{"compound": "low-density a-InGaZnO4 (ρ = 5.24 g/cm³)", "system": "In atom (bonded to 6 O; 3.26 Å from the defect) at an O vacancy (charge +2; the missing O was bonded to 2 Ga and 1 Zn; nearest metals Zn at 2.3 Å, Ga at 2.5 Å, Ga at 2.7 Å, In at 3.3 Å and Ga at 3.8 Å)", "method": "LAK on r²SCAN geometries", "remark": "such values missed their lab check, which had only other elements; a learned potential made the glass; includes a lasting rearrangement of the glass", "indium-115 quadrupolar coupling C_Q [MHz]": -320}